Calculated properties

Calculations on the etch step F2(g) → F (on a further Ge) + F (on its neighbour Ge and a further Ge), with the surface's Ge-Ge parted (the first reaction of F2 near the Si-Ge back bond of (*Ge)(*Si)SiF2; once the site has reacted with 1 F2) on Si$_{0.5}$Ge$_{0.5}$(100)-(2×1) with one F per dimer atom (initial bond lengths of one Si at the site: Si–F 1.59 and 1.59 Å, Si–Si 2.34 Å, Si–Ge 2.38 Å, 1.22 nm² surface cell) with transition-state theory on HSE06-D3(BJ)//r²SCAN+rVV10 (remark: r2SCAN+rVV10 missed its lab check on barriers; another bond may react more easily; one random arrangement of the alloy; the saddle may be that of another motion) yield a log10 of the rate of crossing the barrier in s⁻¹ (from the gas at 1 Torr, per free site, 25 °C) of 1.8, a log10 of the rate of crossing the barrier in s⁻¹ (from the gas at 1 Torr, per free site, 250 °C) of 2.4 and a log10 of the rate of crossing the barrier in s⁻¹ (from the gas at 1 Torr, per free site, 600 °C) of 2.9.
With transition-state theory on RPBE//r²SCAN+rVV10, we obtain for the etch step (*O)2SiF2 + SF4(g) → (*O)SiF3 + *OSF3 (SF4 breaking the Si-O back bond) on geminal-silanol-terminated α-quartz SiO$_2$(0001) (9.7 OH nm⁻²) (computational cell spanning 1.44 nm² in the surface plane) (remark: r2SCAN+rVV10 missed its lab check on barriers) a log10 of the rate of crossing the barrier in s⁻¹ (from the gas at 1 Torr, per free site, 25 °C) of -53.7, a log10 of the rate of crossing the barrier in s⁻¹ (from the gas at 1 Torr, per free site, 250 °C) of -30.8 and a log10 of the rate of crossing the barrier in s⁻¹ (from the gas at 1 Torr, per free site, 600 °C) of -18.4.
With optB88-vdW//rev-vdW-DF2, we obtain for the reaction Sc(acac)2* → Sc(acac)* + acac* on Sc/Si-terminated ScSi(010) (axes c < a < b) (acac: acetylacetonate) (remark: the same calculation in rev-vdW-DF2 missed its lab check; the program warned about an electronic state; only an estimate, as no saddle converged) an activation barrier from the adsorbed reactant of 2.05 eV.
With PBEsol ΔSCF on r²SCAN+rVV10 geometries, we obtain for a Cl atom (in ClP; bonded to P) of reacted PCl3 (split into ClP (on O and Ru) and 2 × Cl (on Ru)) on Ru(0001) surface with a 1/4 ML p(2×2) oxygen adlayer in hcp hollow sites (coverage 0.99 × 10¹⁴ cm⁻²) (remark: not checked against measurements; other products may be lower) a core-level Cl 2p3/2 binding-energy shift (relative to Cl bonded to P in gaseous PCl3, after adding the adsorbate-free surface's work function) of -2.46 eV.
With scalar-relativistic PBE0, we obtain for a pair of neutral Li and Ca atoms in vacuum (spin treatment: unrestricted, state: lowest found) (remark: unlike r2SCAN's) a net number of unpaired spins (1.1 Å apart) of 1, a net number of unpaired spins (1.2 Å apart) of 1, a net number of unpaired spins (1.3 Å apart) of 1, a net number of unpaired spins (1.4 Å apart) of 1, a net number of unpaired spins (1.5 Å apart) of 1 and a net number of unpaired spins (1.6 Å apart) of 1.
With ωB97M-V//r²SCAN+rVV10, we obtain for AlMe3 adsorbed on β-Si3N4(10-10) with 4.5 NH2 and 4.5 NH per nm² (coverage 0.76 per nm², intact) (remark: not checked against measurements) an adsorption energy (against half a free Al2Me6 molecule) of -1.14 eV.
With r²SCAN on HSE06 geometries, we obtain for boron substituting for silicon neighboring hydrogen in an interstitial position in sinoite (disilicon dinitride oxide) (charge +1, spin 1/2, about C1 symmetry, nucleus: Si with 1 O at 1.61 Å and 3 N at 1.70 to 1.82 Å, 1.82 Å from the atom with the most spin) a net spin on the atom (in its Voronoi cell) of -0.006 electrons.
With RPBE//r²SCAN+rVV10, we obtain for the reaction AsH2C(CH3)3(g) → AsHC(CH3)3* + H* (dissociative adsorption) at the two atoms of one dimer (bare Si and bare Si) on H/Si(001)-(2×1), H-covered everywhere but the reaction site (cell cross-section 2.36 nm² parallel to the surface) (remark: not checked against measurements) an adsorption energy before reaction (negative if bound) of -0.32 eV and a reaction energy (from the separated reactants to the product) of -1.62 eV.
Calculations on trimethylindium adsorbed on a full inhibitor layer of (dimethylamino)trimethylsilane (bound by SiMe3(NMe2) → SiC5H14N* + ½ H2; 2.0 per nm²) on bare Mo(110) (1.54 nm² cell, gas at 10 Pa) with transition-state theory on optB88-vdW//r²SCAN+rVV10 (remark: not checked against measurements; with estimated vibrations) yield a log10 of the equilibrium fractional coverage by the intact molecule, ignoring reactions (250 °C) of -8.0.
Calculations on Ag substituting for one Si atom in the top layer of the Co/Si-terminated CoSi(100) surface with RPBE on rescaled rev-vdW-DF2 geometries (remark: the same calculation in rev-vdW-DF2 missed its lab check on pure metals) yield a segregation energy (from the like site 4.4 Å deep, negative if this site is favored) of -1.39 eV.
Calculations on a pair of neutral S and Cd atoms in vacuum (head-on impact, CM-frame energies, lowest electronic state obtained) with scalar-relativistic CCSD(T) (remark: not checked against measurements) yield a distance of closest approach (at 1 eV) of 1.853 Å, a distance of closest approach (at 3 eV) of 1.737 Å, a distance of closest approach (at 10 eV) of 1.539 Å, a distance of closest approach (at 30 eV) of 1.301 Å, a distance of closest approach (at 100 eV) of 1.024 Å and a distance of closest approach (at 300 eV) of 0.798 Å.
Calculations on sulfur substituting for oxygen in monoclinic hafnia (P2$_1$/c, no. 14) (charge +1, spin 1/2, on the O site with 3 Hf at a mean 2.08 Å, about C1 symmetry, nucleus: O with 4 Hf at 2.16 to 2.28 Å, 2.82 Å from the atom with the most spin) with HSE06 (remark: this charge is never the stable one) yield a net p spin on the atom (in its PAW sphere) of 0.039 electrons.
Calculations on the nearest metal to an H on metal at interstitial H (charge -1) in amorphous multicomponent oxide with In, Ga and Zn cations in a mole ratio of 2:3:1 with HSE06 ΔSCF on r²SCAN geometries (remark: not checked against measurements; a learned potential made the glass; without the cell's charged background, about 0.2 eV higher per unit of positive charge; most sites include a lasting rearrangement of the glass; most sites probably have a lower form) yield a core-level Ga 2p binding-energy shift (relative to its element's mean in the defect-free film, mean over 4 sites where that is Ga) of -0.30 eV, a core-level Ga 2p binding-energy shift (relative to its element's mean in the defect-free film, lowest of 4 sites where that is Ga) of -0.47 eV and a core-level Ga 2p binding-energy shift (relative to its element's mean in the defect-free film, highest of 4 sites where that is Ga) of -0.12 eV.
Calculations on gaseous CH2SiMe3 (name: trimethylsilylmethyl radical) with ωB97M-V//ωB97X-D3(BJ) yield an adiabatic electron affinity of 0.87 eV.
Calculations on the reaction [C4H9O3P]H* + Hf(NMe2)4 → [C4H9O3P]Hf(NMe2)3* + HNMe2 (Hf(NMe2)4 = tetrakis(dimethylamido)hafnium) at a full inhibitor layer of butylphosphonic acid (bound by BuPO3H2 + OH* → PC4H10O3* + H2O; 5.4 per nm²) on a-Al$_2$O$_3$ with a surface OH coverage of 7.2 per nm² (cell footprint 1.11 nm²) with r²SCAN+rVV10 (remark: not checked against measurements; one patch of a glass that a learned potential made; the reference layer relaxed to a lower form; the slab has a lower form; the top may be a constrained point on the way into the layer) yield a transition-state energy (relative to the separated reactants) of 0.31 eV.
Calculations on initially bare bixbyite In2O3(111), after replacing 1.7 O per nm² by 2 F each (1.78 nm² cell) with HSE06//r²SCAN+rVV10 yield a highest occupied level of the slab (relative to vacuum) of -7.65 eV and a lowest unoccupied level of the slab (relative to vacuum) of -5.25 eV.